Simulation summary

[PBEsol] Ca2PI (P3m1) (remark: doubtful): hole eff. mass (directional harmonic avg.) = 1.135 m₀
[r2SCAN] Mg2Sc2MnS6 (C2/m): unit-cell parameter a = 6.343 Å, cell parameter along the b axis = 11.16 Å, cell parameter along the c axis = 6.366 Å, density = 3.006 g cm⁻³, mean nearest-neighbor separation = 2.550 Å, ∠(a, c) of the conventional cell = 109.0 deg
[TASK] orthorhombic TiNiSi, [010]–[001] shear strain: +1.2%: calculated energy gap = 0.0 eV
[MACE-MPA-0 (machine-learned potential)] YRu12B6 (R-3m): B0 = 243 GPa
[r2SCAN+D3(BJ)] C6H5FN2 (P-1), at 4 GPa: calculated energy gap = 3.5 eV
[r2SCAN] BeCu2ZrS4 (I-42m): electron effective mass m* = 1.13 m₀
[PET-OMat-S (machine-learned potential)] Pt5Ni (Cmmm): atomic volume = 15 Å^3/atom
[AM05] Li3Y3Pd2PtSi3 (Imm2): calculated energy gap = 0.6 eV
[PBEsol] La4SbP2S (P2/m): θD from the mean sound velocity = 294.9 K
[PET-OMat-S+D3(BJ) (machine-learned potential)] C12H12Cl4N2Ni (P-1): atomic volume = 11 Å^3/atom
[HSE06] TiBi2AlO6 (R3) (remark: doubtful: a missing or small moment may come from starting with too little spin, or none): DOS within ~0.2 eV of EF = 0.172 states/eV per atom
[PET-OMat-S (machine-learned potential)] Fe6GaSi (R-3m) (remark: without LO-TO splitting): top zone-centre optical mode = 338 1/cm
[PBEsol] Ti2Rh (I4/mmm), P = 7.5 GPa: DOS within ~0.2 eV of EF = 0.436 states/eV per atom, avg. Fermi velocity vF = 4.480 10⁵ m/s
[PBEsol] SrNbF6 (Fm-3m), -3.6% [110] uniaxial strain: R at 589 nm = 3.042 %, 589 nm refractive index = 1.423, absorption index k at 589 nm = 0.004, absorption index k at 193 nm = 0.053
[SevenNet-l3i5 (machine-learned potential)] Ni5GaP (P4/mmm): elastic stiffness coefficient c44 = 73.90 GPa, Poisson's ratio νH in the Hill approximation = 0.352, longitudinal sound speed in the polycrystalline material = 5.791 km/s, aggregate shear-wave velocity VS = 2.765 km/s, θD from the mean sound velocity = 409.4 K
[HSE06] SiO2 (P2_12_12_1), biaxially strained by +1% in the (001) plane: calculated energy gap = 7.4 eV [measured: unstrained SiO2 (phase not stated): band gap = 9.0 eV (indirect)]
[SevenNet-l3i5 (machine-learned potential)] Na3CrH6 (C2/m), biaxially strained by -0.5% in the (001) plane: ΔE vs. the undeformed cell = 0.089 meV atom⁻¹, average in-plane stress (σxx + σyy)/2 (tensile > 0) = -0.250 GPa
[HSE06+D3(BJ)] AsFBr2 (Cm) (remark: doubtful: it relaxed to a cell whose proportions differ from the given one's by over 8%): atomic volume = 28 Å^3/atom
[PBEsol] Ti2MnCoSb2 (R3m): DOS within ~0.2 eV of EF = 0.857 states/eV per atom, spin polarization near EF = -73.59 %, largest atomic spin magnetic moment = 1.731 Bohr magnetons
[r2SCAN] MoAgCl6 (R-3), -1% uniaxial strain along [1-100]: DOS within ~0.2 eV of EF = 0.513 states/eV per atom, spin polarization near EF = 100 %, largest atomic spin magnetic moment = 0.889 Bohr magnetons, ΔE vs. the undeformed cell = 0.168 meV atom⁻¹, uniaxial stress (+ tensile, − compressive) = -0.267 GPa
[r2SCAN] H8N2ClF (F-43m), P = 5 GPa: hole eff. mass (directional harmonic avg.) = 1.558 m₀
[LDA] CH4 (I-43m) (remark: doubtful: the pseudopotential, basis or grid may have caused an error): hole eff. mass (directional harmonic avg.) = 1.409 m₀
[vdW-DF2] SiCl4 (I-43m): atomic volume = 33 Å^3/atom
[r2SCAN] PtAg3Cu4 (Pmm2), biaxially strained by +0.75% in the (010) plane: atomic volume = 14 Å^3/atom
[PBEsol] SrIn2CdCl6 (R3) (remark: without LO-TO splitting): top zone-centre optical mode = 257 1/cm
[HSE06+D3] ordered Sb2AsTe0.5S1.5 (Cm), -1.6% [010] uniaxial strain: atomic volume = 26 Å^3/atom
[LDA] Ba2IrAu (R3m), (0001) in-plane biaxial strain of +2.4%, no out-of-plane cell relaxation: avg. Fermi velocity vF = 2.086 10⁵ m/s, ΔE vs. the undeformed cell = 15.54 meV atom⁻¹, average in-plane stress (σxx + σyy)/2 (tensile > 0) = 2.849 GPa
[WC] ZrNb3MoN5 (Imm2) (remark: doubtful: it includes the strain energy of another functional's geometry): heat of formation = -1.4 eV atom⁻¹
[PBEsol] B19 MoRh, +2.4% [100] uniaxial strain: DOS within ~0.2 eV of EF = 0.773 states/eV per atom, avg. Fermi velocity vF = 5.232 10⁵ m/s, ΔE vs. the undeformed cell = 11.57 meV atom⁻¹, uniaxial stress (+ tensile, − compressive) = 10.53 GPa
[RPA@r2SCAN] SrCl2 (P6_3/mmc): heat of formation = -2.7 eV atom⁻¹ [measured: SrCl2 (cubic, Fm-3m): formation enthalpy = -828.9 kJ/mol (298 K)]
[PBEsol] NbV4Rh5 (P4/mmm): atomic volume = 14 Å^3/atom
[r2SCAN] CaCu2SiSe3Te (Amm2), ordered, space group Cm, 41% unlike pairs (remark: doubtful: it includes the strain energy of another functional's geometry): E_rel (reference: Cm ordering, 54% unlike pairs) = 4.577 meV atom⁻¹